Computed values

| compound | symmetry | theory | remark | energy of mixing from Sc2InN3 and Y2InN3 in the Pmmm structure [meV/atom] |
|---|---|---|---|---|
| YSc<sub>3</sub>In<sub>2</sub>N<sub>6</sub> | No. 47 | DFT-r2SCAN | doubtful: it includes the strain energy of another functional's geometry | 30.23 |